[VASP (PBEsol)] 4H-SiC:Al ([Al] = 10^19.5 cm⁻³, growth temperature 2175 °C, anion share 1) (remark: in holes, at the solubility limit): log10 of the doping limit per cm³ = 20.68
[VASP (PBEsol with hybrid band edges)] AlSb with 7% AlAs, doped with 10^19 cm⁻³ Zn, grown at 900 °C with anion share 0.7 (remark: in holes, at the solubility limit): log10 of the doping limit per cm³ = 19.95